DFT results

At the DD-r2SCAN level, rhenium incorporated on the hafnium sublattice (ReHf) in monoclinic HfO2 (net spin 0 μB at charge -3 and 1 μB at charge -4, in a metastable form at charge -3) (remark: one charge is never the lowest (negative U); a lower electronic state was found) shows an E(3−/4−) - E_VBM of 4.71 eV and an E_CBM - E(3−/4−) of 1.87 eV.